Simulation summary

Ti₂AlC(0001) on a Rb₂Se(111) substrate | r²SCAN+rVV10 with HSE06 band edges (remark: this method failed a lab check: a barrier's change between two metals on one substrate) | electron barrier 0.40 eV | hole barrier 2.23 eV
Mo₂B in contact with AlGaN₂(0001̄) | r²SCAN with HSE06 band edges (remark: this method failed its lab check) | electron barrier 1.34 eV | hole barrier 2.85 eV
a-ZrO₂ with a crystalline HfNbC₂ metal gate, with 2 interfacial O atoms per nm² | r²SCAN with HSE06 band edges (remark: a learned potential made the glass; doubtful) | hole barrier 2.952 eV
Ta₅Si₃ in contact with Si(100), with Sb segregated at the interface | r²SCAN with HSE06 band edges (remark: this method failed its lab check) | electron barrier 0.39 eV | hole barrier 0.73 eV
Se in place of Si at the interface of Er3Si5(0001) on Si(111), 1.3×10¹⁴ per cm² | r²SCAN (remark: a lone dopant may differ; an idealized interface; this method failed its lab check) | electron barrier 0.07 eV | hole barrier 0.71 eV
MnSe(100)/CdZnTe₂(100) [zincblende (110)] interface | r²SCAN+rVV10 | work of separation 0.30 J/m² | shortest distance across 2.94 Å | interface dipole -0.13 eV
AgAlSe₂(101) with an AgGaSe₂(101) overlayer | r²SCAN+rVV10 with dielectric-dependent hybrid r²SCAN band edges (remark: not checked against measurements) | valence offset (film less substrate) 0.40 eV | conduction offset (film less substrate) -0.77 eV
BeTe(110) with a GaAs(110) overlayer | r²SCAN+rVV10 with HSE06 band edges | valence offset (film less substrate) 0.34 eV